First-principles data

crystal & space group & case & theory & remark & result \\
\hline
V$_{4}$HfC$_{3}$ & No. 194 & ε_[0001] = -1%, uniaxial & GFN1-xTB (tight binding) & doubtful: it relaxed to a cell whose proportions differ from the given one's by over 8% & strain energy 0.544 meV atom⁻¹; uniaxial stress (+ tensile, − compressive) -2.038 GPa \\
ScAlP2 & P3m1 & - & PBE & - & electron effective mass m* 0.87 m₀ \\
CrZrSr$_{2}$O$_{6}$ & No. 123 & - & PBE & doubtful: it includes the strain energy of another functional's geometry & E$_{form}$ -2.78 eV atom⁻¹ \\
Co3Ru3Ni2 & Pmm2 & - & PET-OMat-S (machine-learned potential) & without LO-TO splitting & highest optical phonon frequency at Γ 255 cm⁻¹ \\